Calculated properties

| compound | symmetry | theory | E$_{f}$ [eV/atom] |
|---|---|---|---|
| ZnBe$_{2}$N$_{2}$ | No. 166 | hybrid DFT (HSE06) | -0.61 |
| BiSF | No. 11 | r²SCAN+rVV10 | -1.43 |
| HfBrCl | No. 164 | HSE06+D3 | -1.54 |
| BaLu$_{2}$Rh$_{6}$ | No. 164 | DFT (PBE) | -0.53 |